Simulation summary

Within rev-vdW-DF2, SiH2 adsorbed on the Mo(110) surface (remark: this method missed its lab check) is found to have a formation energy (against SiH4(g) and H2(g)) of -1.81 eV.
An O atom (bonded to 1 In and 2 Ga at 1.82 to 2.22 Å) in a-In–Ga–Zn–O with cation ratio In:Ga:Zn = 3:2:1 (defect-free quenched configuration #2) was studied in r2SCAN with semicore states (remark: such values missed their lab check; a learned potential made the glass), where its quadrupole coupling C_Q of ¹⁷O equals 5.45 MHz.
Within transition-state theory on RPBE//r2SCAN+rVV10, the reaction C2H5* → H* + C2H4(g) (β-hydride elimination; the group's β H atom goes to a surface Ga atom that is two bonds from its site) at two neighbouring top atoms (Ga-C2H5 and Ga-H) on GaN(0001) surface with spectator H adatoms away from the reaction site (0.75 ML H coverage, 1.05 nm² surface cell) (remark: not checked against measurements; the products lie above the transition state) is found to have a log10 of the rate constant of crossing the barrier in s⁻¹ (700 °C) of 7.9, a log10 of the rate constant of crossing the barrier in s⁻¹ (900 °C) of 8.8 and a log10 of the rate constant of crossing the barrier in s⁻¹ (1100 °C) of 9.4.
An O atom (bonded to 1 In and 2 Ga; 2.87 Å from the defect) at an O vacancy (charge 0; the missing O was bonded to 1 In, 1 Ga and 1 Zn; nearest metals Ga at 1.5 Å, In at 1.7 Å, Zn at 2.0 Å, Ga at 3.1 Å and Zn at 3.5 Å) in a-In–Ga–Zn–O with cation ratio In:Ga:Zn = 2:1:1 was studied in r2SCAN (remark: not checked against measurements; a learned potential made the glass; with the core hole its sign may differ), where its initial-state O 1s binding-energy shift (relative to its element's mean in the defect-free film) equals 0.33 eV and its initial-state O 1s binding-energy shift (relative to the same atom without the defect) equals -0.03 eV.